Calculated properties

CdHg2Te3 (I-4m2), (1 0 0) surface plane, 4.6 Å film / HISS / ionization potential (IP) 5.8 eV
Na2Tl3Br5, (100) film, about 13 Å thick (on the ordered crystal's own axes) / LDA / ionization potential (IP) 5.8 eV